{"formula": "PuGa2", "sg": "P6/mmm", "case": "(10-11) surface plane, terminated by Ga over Pu", "xc": "r²SCAN", "isotropic surface stress f (tensile positive) [N/m]": 1.0}
{"formula": "Hf2Zr2C3", "sg": "C2/m", "case": "(001) surface plane, terminated by Zr over C", "xc": "r²SCAN", "isotropic surface stress f (tensile positive) [N/m]": 1.7}
{"formula": "BaCaSn3", "sg": "Cmce", "case": "(001) surface plane, terminated by a half-occupied layer of Ba over BaSn", "xc": "r²SCAN", "isotropic surface stress f (tensile positive) [N/m]": 0.4}
{"formula": "SrPdSi", "sg": "P213", "case": "(110) surface, ending in Sr over SrPdSi", "xc": "r²SCAN", "isotropic surface stress f (tensile positive) [N/m]": 0.5}
{"formula": "BiAsS3", "sg": "Pnma", "case": "(001) surface plane, terminated by S over Bi", "xc": "r2SCAN+rVV10", "isotropic surface stress f (tensile positive) [N/m]": 0.2}
{"formula": "Sr2Au4Ge3Si", "sg": "P-4m2", "case": "(001) surface plane, terminated by a half-occupied layer of Au over Ge", "xc": "r²SCAN", "isotropic surface stress f (tensile positive) [N/m]": 0.0}
{"formula": "CoNi2", "sg": "Immm", "case": "(011) surface, ending in half a plane of Co over Ni", "xc": "r²SCAN", "isotropic surface stress f (tensile positive) [N/m]": 1.3}
{"formula": "Sr2N (strontium subnitride)", "sg": "R-3m", "case": "(01-111) surface plane, terminated by Sr over Sr, N and Sr", "xc": "r2SCAN+rVV10", "isotropic surface stress f (tensile positive) [N/m]": 0.6}